formula	symmetry	system	theory	remark	result
triclinic C₁₅H₁₀O₂	P1̄	P = 2 GPa	r2SCAN+D3(BJ)	-	calculated band gap Eg 1.71 eV
rhombohedral KAlSnPbO₆	R3	-	MACE-MPA-0 (machine-learned potential)	-	volume per atom 13.3 Å³ per atom
trigonal Cd₆S₂SeTe₃	P3m1	-2.4% (101̄0) biaxial strain, out-of-plane dimension fixed	hybrid DFT (HSE06)	-	calculated minimum vertical band gap 0.900 eV; strain energy Es 13.57 meV/atom; average of the two in-plane principal stresses (tension taken as positive) -2.808 GPa
orthorhombic Sr₄PdAu₃	Pmm2	uniaxial strain ∥ [001]: +1.5%, transverse dimensions constant	DFT (r2SCAN)	-	strain energy Es 1.226 meV/atom; tension-positive uniaxial stress 0.973 GPa
Hf3Si3N8	R3	+4.5% biaxial strain in the (0001) plane	HSE06@PBE	-	calculated minimum vertical band gap 4.000 eV
orthorhombic Ga₅N₃O₃	Pmm2	-	hybrid DFT (HSE06)	-	calculated band gap Eg 3.25 eV
rhombohedral YIn₃Ge₄O₁₄	R3̄m	-	hybrid DFT (HSE06)	-	volume per atom 10.6 Å³ per atom
hexagonal TaCu₃Al₂	P6₃/mmc	-	SevenNet-0 (machine-learned potential)	without LO-TO splitting	highest optical phonon frequency at Γ 334 cm^-1
VAu2	P6/mmm	-	DFT (r2SCAN)	not the ground state; doubtful; without LO-TO splitting	highest optical phonon frequency at Γ 178 cm^-1
triclinic CuAg₃Hg₂Si₂S₈	P1	-	GW (G₀W₀@r2SCAN)	-	calculated minimum vertical band gap 1.300 eV
orthorhombic AgC₄As₃	Ima2	-	rev-vdW-DF2	-	formation enthalpy 0.80 eV atom⁻¹
monoclinic Fe₂Co₂Al₇	C2/m	-	MACE-MPA-0 (machine-learned potential)	-	compression modulus 134 GPa
cubic HfO₂ (hafnium oxide)	Pa3̄	-	MVS	-	50th-percentile optical transition energy 9.824 eV
tetragonal Sc₅Co₄In	P4/mmm	-	DFT (LDA)	doubtful	lowest optical phonon frequency at Γ (imaginary shown as negative) 52.74 cm^-1
CuCo2Sn2	Pmma	-	DFT (PBEsol)	-	a 5.168 Å; b 4.066 Å; cell length c 7.077 Å; density ρ 9.353 g/cm^3; avg. NN distance rNN 2.529 Å
LuGaF6	R-3	-	hybrid DFT (HSE06)	-	volume per atom 16.2 Å³ per atom
tetragonal Hf₄NbC₄	I4/m	under biaxial strain of -1% in the (001) plane	DFT (r2SCAN)	-	a 7.183 Å; cell length c 4.648 Å; density ρ 11.84 g/cm^3; avg. NN distance rNN 2.190 Å; d_min(Hf–first shell) 2.184 Å; distance from Hf to its farthest first-shell neighbor 2.343 Å
orthorhombic PbSiGe₂	Pmm2	-	DFT (PBEsol)	-	lowest optical phonon frequency at Γ (imaginary shown as negative) 35.55 cm^-1
rhombohedral Gd₂Rh₃Al	R3̄m	-	DFT (PBEsol)	-	vt (polycrystal) 2.224 km/s; Debye temperature (elastic) 286.3 K
orthorhombic MoReS₂Te₂	Imm2	under biaxial strain of +0.8% in the (001) plane	DFT (PBEsol)	-	DOS within ~0.4 eV of EF 0.431 states/eV per atom; strain energy Es 0.818 meV/atom; average of the two in-plane principal stresses (tension taken as positive) 0.689 GPa
cubic Ba₃GeO	Pm3̄m	-	MACE-MPA-0 (machine-learned potential)	-	compression modulus 41 GPa
Cu10Au2In3Bi	Pmmm	-	DFT (PBEsol)	-	volume per atom 14.9 Å³ per atom
tetragonal Zr₈Ru₃Pd	P4/mmm	lattice fixed to that of Ti₈Ru₃Pd	DFT (PBEsol)	-	compression modulus 314 GPa
tetragonal PtAl₄Sn	P4/mmm	-	RPA@r2SCAN	-	formation enthalpy -0.43 eV atom⁻¹